Calculated properties

[r2SCAN+rVV10] single Al adatom on diamond(111) with one H on each top C atom: shortest distance to an H atom at the most stable adsorption site = 2.44 Å, vertical distance above the outermost atom of the clean surface, at the minimum-energy site = 2.36 Å, Bader charge at the lowest-energy site = 0.03 e, magnitude of the Hirshfeld atomic spin population N↑ − N↓ of the adatom at the minimum-energy site = 0.85 Bohr magnetons
[r2SCAN+rVV10] single Hf adatom on H/Ru(0001) (θ_H = 1 ML in fcc hollows): nearest-neighbor H distance at the saddle point of the minimum-barrier hop = 2.13 Å, adatom z coordinate at the saddle point of the easiest hop, with the clean surface's topmost atom at z = 0 = 0.91 Å, Bader charge at the saddle point for the most favorable hop = 1.38 e, magnitude of the adatom's Hirshfeld magnetic moment (spin only) at the easiest hop's transition state = 0.00 Bohr magnetons